DFT results

HSE06 hybrid DFT run on CaHgGe (P63/mmc) finished: calculated band gap = 0.00 eV
PET-OMat-S (machine-learned potential) run on GaBAs2 (R3m) finished: volume = 18.6 Å³ per atom